DFT results

At the optB86b-vdW level, 6-layer MoS2 (AbA/CaC/BcB/CaC/AbA/BcB stacking) (sites lettered from the bottom, anions in capitals) (remark: not checked against measurements) shows a lattice constant (fixed at the lone layer's) of 3.161 Å, an electrostatic potential step (vacuum above minus below) of -59.5 mV and an out-of-plane 2D polarization (positive upward) of -0.527 pC/m.
At the optB86b-vdW level, a bilayer of H-WSeTe (Se-W-Te from the bottom) sliding from AbA BcB to AbA CaC stacking (sites lettered from the bottom, anions in capitals) (remark: not checked against measurements) shows a lattice constant (fixed at the lone layer's) of 3.410 Å, a change in the electrostatic potential step (vacuum above minus below) of 104.4 mV and a switchable 2D polarization (half the magnitude of the change in the vertical dipole per area) of 0.462 pC/m.